We ran PBEsol0 on Cd8Mg2SeSTe8 (P1) (remark: doubtful: it includes the strain energy of another functional's geometry) and found that its energy of mixing from Cd4MgSTe4 and Cd4MgSeTe4 in the Cm structure is 0.062 meV/atom.